First-principles data

Formula, Space group, Method, R at λ = 450 nm [%], R at λ = 550 nm [%], R at λ = 633 nm [%], R at λ = 650 nm [%]
Zr3Mn2Fe, P4/mmm, r²SCAN, 45, 44, 48, 49
tetragonal TiCoAl2, No. 123, r²SCAN, 45, 47, 49, 49
Au2Zn3Sn2, P63/mmc, r²SCAN, 71, 72, 70, 69
Ca2Pt3, Cmce, r²SCAN, 47, 47, 46, 47